Simulation summary

ordered Sc0.5Ga0.5N (P3m1, no. 156) was studied in PBE, where its formation energy equals -1.01 eV per atom.
Within PBEsol, RbLiNb2O6 (R32, no. 155) is found to have a formation energy of -2.53 eV per atom.
Mo4SeTe7 (Pm) was studied in rev-vdW-DF2, where its formation energy equals -0.30 eV per atom.
InGa3Te4 (P3m1) was studied in SevenNet-0 (machine-learned potential) (remark: doubtful: it includes the strain energy of another functional's geometry), where its formation energy equals -0.35 eV per atom.
MoNiSi (F-43m, no. 216) was studied in LDA, where its formation energy equals -0.01 eV per atom.
Within PBE, Hf3O (R-3c) is found to have a formation energy of -1.32 eV per atom.
LaAu3InAl (P2/m, no. 10) was studied in PBEsol (remark: doubtful: it includes the strain energy of another functional's geometry), where its formation energy equals -0.60 eV per atom.
Within SevenNet-l3i5+D3(BJ) (machine-learned potential), Y2GaAlO6 (Cm, no. 8) is found to have a formation energy of -2.91 eV per atom.